First-principles data

PET-OMAD-S+D3(BJ) (machine-learned potential) run on 1T-HfS2, sheet, 5L finished: cleaving energy = 0.7 J/m^2
GGA-PBE run on MoTiC (P3m1) finished: atomic volume = 13 Å³ per atom
PET-OMat-S (machine-learned potential) run on Sn3HfS4Se4, sheet finished: mixing energy relative to isostructural HfSSe and SnSSe sheets = 28.54 meV/atom
rev-vdW-DF2 run on GeBi3SbTe7 (P3m1) finished: a = 4.370 Å, c lattice constant = 23.77 Å
PW91 run on (10-10) hcp Al surface, 9.8 Å thick film finished: E_vac − EF = 4.3 eV [observed: Al (phase not stated): work function 4.2 eV (mean of literature values)]
GGA-PBE run on cubic perovskite TiSrO3, Pb-on-Sr substitution (Pb_{Sr}), 1/8 substitution finished: ΔE_sub = 4.3 eV
WC run on (010) ordered Zr0.5Ti0.5O2 surface (P21/m), 3.6 Å thick film finished: E_vac − E_CBM = 4.1 eV
r2SCAN meta-GGA run on Ge2Si4C (Cm), Co-on-Si substitution (Co_{Si}) (site 1 of 8), 1/16 substitution finished: density of states N(E) averaged over approximately EF ± 0.4 eV = 0.128 states/eV per atom
GGA-PBEsol run on (100) GaSb surface (I-4m2), 16.4 Å thick film finished: surface energy γ = 0.5 J/m^2
MACE-MPA-0 (machine-learned potential) run on CoFeB2 (I-4m2) (remark: without LO-TO splitting) finished: maximum zone-center phonon frequency (no LO-TO splitting) = 739 1/cm
PBE+D3 run on Se (P3121), P substitutional (P_{Se}), 1/27 substitution finished: calculated occupied-unoccupied gap = 0.000 eV
GGA-PBEsol run on (010) beta-LiAsSe2 surface, 5.4 Å thick film finished: IP = 5.3 eV
GGA-PBEsol run on CrHf4N5 (I4/m) finished: density of states N(E) averaged over approximately EF ± 0.4 eV = 0.385 states/eV per atom, spin polarization P close to the Fermi level = 11.25 %, largest atomic spin magnetic moment = 1.939 μB
GGA-PBE run on Co5Fe2, (100) film, slab thickness ca. 8 Å, Miller indices {310} in the underlying cubic lattice, Ru substitution at the outermost Fe positions finished: total magnetic moment per atom = 1.8 μB per atom
DFT-LDA run on Sn3SSe5 (Cm), sheet, 1-layer-thick film finished: hole effective mass (harmonic mean over directions) = 0.381 m_e
GGA-PBE run on Zr2GeSiO8 (I-4), neutral O vacancy (next to 1 Ge), 24-atom cell, from the pure elements finished: formation enthalpy = 3.6 eV
GGA-PBEsol run on SnTiSe4, sheet finished: density of states N(E) averaged over approximately EF ± 0.4 eV = 0.315 states/eV per atom
HSE06 hybrid DFT run on ordered Pb3Sn2Se1.5S0.5Te3 (C2) (remark: doubtful: it includes the strain energy of another functional's geometry) finished: alloy formation enthalpy from the Imm2 parent compounds Pb3Sn2Se2Te3 and Pb3Sn2S2Te3 = 0.355 meV/atom
GGA-PBEsol run on HfZrO4 (Pc), (010) surface, 5.0 Å film finished: mean nearest-neighbor separation = 1.999 Å, separation of the film's two opposite outermost atomic planes = 4.194 Å, minimum distance between any two atoms = 1.947 Å
PET-MAD-S 1.6 (machine-learned potential) run on MoW2Ge3Si3 (Cm) (remark: without LO-TO splitting) finished: maximum zone-center phonon frequency (no LO-TO splitting) = 394 1/cm
GGA-PBEsol run on In3P2As (Cm) finished: mean In–neighbor distance (4 nearest neighbors) = 2.571 Å
PET-OMAD-S+D3(BJ) (machine-learned potential) run on ordered ZnSn0.5Ge0.5N2 (Pc) finished: heat of formation = -0.3 eV per atom
GGA-PBEsol run on Pb6SSe3Te2 (Pm), neutral antisite S on the Pb sublattice (S_{Pb}) (site 2 of 6), supercell size: 24 atoms, reference: pure elements finished: formation enthalpy = 2.1 eV
r2SCAN meta-GGA run on (11-20) ZnGaInO4 surface (R3m), 8.2 Å thick film finished: E_vac − E_CBM = 4.3 eV